SevenNet-l3i5 (machine-learned potential) predicts that Hf2VAl (P4/mmm) has a wavenumber of the lowest-lying optical phonon at the Brillouin zone centre (negative if imaginary) of 73.55 1/cm.